Ag2PtBa (No. 160) was studied in DFT-r2SCAN, where its average Ba Bader charge equals 1.32 e, its average Pt Bader charge equals -0.94 e and its average Ag Bader charge equals -0.19 e.
Within DFT-r2SCAN, Li2Ag(CO3)2 (P-1) is found to have a conduction-band effective mass of 17.00 m₀.
AlMnHf2 (No. 123) was studied in DFT-r2SCAN, where its cell volume per atom equals 17.0 Å3/atom.
KF·4H2O (No. 14) was studied in r2SCAN+rVV10, where its average K Bader charge equals 0.89 e, its average O Bader charge equals -1.27 e, its average H Bader charge equals 0.62 e and its average F Bader charge equals -0.82 e.